## Sr3CoZnO6 (R-3c), spins alternating (0001) planes
DFT-r2SCAN results
DOS within ~0.4 eV of EF: 0.290 states/eV per atom
largest local magnetic moment (spin contribution): 0.760 μB
total energy with respect to the ferromagnetically initialised solution: 60.28 meV per Co atom

## hexagonal ZrCo5 (P6/mmm)
RPA@PBEsol results
remark: doubtful: it includes the strain energy of another functional's geometry
relative total energy (F-43m phase taken as zero): 44.55 meV per atom

## trigonal VSn3S2Se6 (P3m1)
N12 results
DOS within ~0.4 eV of EF: 0.341 states/eV per atom
spin polarisation in the vicinity of the Fermi level: 64.99 %
largest local magnetic moment (spin contribution): 1.337 μB

## triclinic CsGeS3 (P-1)
DFT-HSE06 results
computed energy band gap: 2.60 eV

## cubic NpCo2 (Fd-3m), biaxially strained by +1.5% in the (001) plane
DFT (LDA) results
computed energy band gap: 0.00 eV

## tetragonal In2AsP (P4/nmm)
vdW-DF3-opt2 results
DOS within ~0.4 eV of EF: 0.470 states/eV per atom

## orthorhombic Fe6Pd5Ni (Immm)
EAM (force field) results
K0: 164 GPa

## rhombohedral Ga5P2As2Sb (R3m)
DFT-PBEsol results
enthalpy of formation: -0.27 eV per atom